First-principles data

1. MoSn₂(0001) surface in P6₂22, d_slab = 4.9 Å: LDA (remark: doubtful: it includes the strain energy of another functional's geometry) surface formation energy 1.50 J/m^2
2. WSSe in R3m, ultrathin sheet, 3-layer slab: LDA (remark: doubtful) E_vac − E_VBM 5.84 eV
3. Sc₂In₂AlN₅(100) surface in C2/m, d_slab = 13.7 Å: MACE-MPA-0 (machine-learned potential) surface formation energy 1.78 J/m^2
4. chromium monoboride (CrB), slab model of the (001) surface, roughly 9 Å in thickness, outermost Cr sites occupied by Nb: optB86b-vdW density of states N(E) averaged over approximately EF ± 0.2 eV 0.737 states/eV per atom
5. RuRhAl in I4mm, neutral vacant rhodium site, 27-atom supercell, elemental reference states: SCAN (remark: doubtful: it includes the strain energy of another functional's geometry) energy of formation 2.12 eV
6. tungsten(IV) sulfide (WS₂), ultrathin sheet, in-plane strain εxx = εyy = -2%: RPBE CBM depth below vacuum 3.58 eV
7. ZnInAlS₄ in R3m: PBE harmonic mean of the directional hole effective masses 0.991 m₀, Hill-averaged shear modulus GH 27.29 GPa, E_VRH 73.00 GPa, elastic stiffness c11 109.5 GPa, elastic stiffness c12 63.47 GPa
8. manganese monosulfide (MnS) in R3̄m, neutral vacant manganese site, Mn-rich limit, 28-atom supercell: r²SCAN (remark: doubtful: it includes the strain energy of another functional's geometry) energy of formation 2.49 eV
9. InAl₂GaO₆ in R3: HSE06 theoretical bandgap 4.96 eV
10. pyrite platinum diphosphide: PET-OMat-S (machine-learned potential) formation enthalpy -0.70 eV atom⁻¹
11. LaScTiBiO₆ in Pm: r²SCAN (remark: doubtful) density of states N(E) averaged over approximately EF ± 0.4 eV 0.038 states/eV per atom
12. In3GaN3As in Pm: WC formation enthalpy -0.04 eV atom⁻¹